compound	symmetry	system	theory	result
CuInSTe	#24	-	r²SCAN+rVV10	mean on site force constant (Cu) 58 N/m; mean on site force constant (In) 128 N/m; mean on site force constant (Te) 130 N/m; mean on site force constant (S) 124 N/m
TlAgS	Pnma	electrons	HSE06 + SOC	Seebeck coefficient at 300 K (doping 1e+18 per cm³) -408 μV/K; Seebeck coefficient at 300 K (doping 1e+19 per cm³) -214 μV/K; Seebeck coefficient at 300 K (doping 1e+20 per cm³) -60 μV/K